Computed values

According to DFT (PBEsol), the (110) surface of TiRuCoAl [F-43m] (4.2 Å film) has a γ_surf of 2.57 J/m2.

According to r2SCAN meta-GGA, a gold atom occupying a zirconium lattice site in Al4Zr2C5 [R-3m, no. 166] (1 in 8) has an a-axis lattice constant of 3.344 Å, a lattice parameter c of 41.01 Å, an average of the 6 shortest interatomic distances from the doping site of 2.456 Å and a relative variation of the volume per atom of 0.092 %.

According to mBJ, ordered Mg0.5Cd0.125Zn0.375O [Pm, no. 6] has a calculated maximum bandgap in the neighbourhood of the Fermi energy of 3.189 eV and a calculated highest occupied to lowest unoccupied eigenvalue gap of 3.189 eV.

According to HSE06 hybrid DFT, a LaNiO3(010) slab [C2/c, no. 15] (5.4 Å film) has an ionization potential (IP) of 6.73 eV.

According to HSE06 hybrid DFT, HgMoNiIr [I4/mmm, no. 139] has a calculated electronic band gap of 0.00 eV.

According to optB88-vdW, ZrNbCN [Pmm2, no. 25] has a density of states N(E) averaged over approximately EF ± 0.4 eV of 0.337 states/eV per atom.

At the PET-OMat-S (machine-learned potential) level, Mn2CuAs2O8 [P-1, no. 2] shows a Voigt–Reuss–Hill shear modulus of 26.53 GPa, an isotropic Young's modulus in the Voigt–Reuss–Hill (VRH) scheme of 68.94 GPa, a VRH Poisson's ratio of 0.299, an aggregate compressional wave velocity VP of 4.648 km s⁻¹, a polycrystalline shear wave velocity of 2.489 km s⁻¹ and a Debye temperature ΘD from the average sound velocity of 347.9 K.

At the HSEsol level, the (110) surface of NbRh [Pmma] (3.7 Å film) shows a density of states N(E) averaged over approximately EF ± 0.2 eV of 0.495 states/eV per atom.

According to TM, neutral oxygen in an interstitial position in Pd5Au2Sb [C2/m, no. 12] (32-atom cell) has a density of states N(E) averaged over approximately EF ± 0.4 eV of 0.462 states/eV per atom.

According to r2SCAN+D3(BJ), a phosphorus atom occupying a selenium lattice site (site 4 of 7) in NbW3Se7Te [P3m1, no. 156] (1 in 21) has an a-axis lattice constant of 3.363 Å, a lattice parameter c of 26.15 Å, an average of the 3 shortest interatomic distances from the doping site of 2.432 Å and a relative variation of the volume per atom of -0.248 %.

According to HISS, a lithium atom occupying a scandium lattice site in ScAlO3 perovskite (1 in 8) has a calculated maximum bandgap in the neighbourhood of the Fermi energy of 4.816 eV, a calculated highest occupied to lowest unoccupied eigenvalue gap of 2.674 eV, a net spin magnetisation per cell of 2 μ_B and a largest local spin magnetic moment μ_spin of 0.767 μ_B.

According to MGGAC, a two-dimensional structure of HfS2 has a calculated maximum bandgap in the neighbourhood of the Fermi energy of 2.010 eV and a calculated highest occupied to lowest unoccupied eigenvalue gap of 2.010 eV.

According to MS-PBEl, a neutral hafnium antisite on the yttrium site in Y2HfN3 [I4/mmm, no. 139] (30-atom cell) has a density of states N(E) averaged over approximately EF ± 0.4 eV of 0.194 states/eV per atom.

According to rev-vdW-DF2, a two-dimensional structure of HfS2Br2 [C2/m, no. 12] (1 layer) has an ionization potential (IP) of 6.29 eV.

At the DFT (PBEsol) level, an aluminum atom occupying a nickel lattice site (next to 1 Co and 11 Ni) in CoNi8 [I4/mmm, no. 139] (1 in 24) shows an a-axis lattice constant of 7.364 Å, a lattice parameter c of 3.469 Å, an average of the 12 shortest interatomic distances from the doping site of 2.467 Å and a relative variation of the volume per atom of 0.714 %.

At the MACE-MPA-0 (machine-learned potential) level, ScCu4P2 [R-3m, no. 166] (remark: without LO-TO splitting) shows an ω_max(Γ) of 278 cm^-1.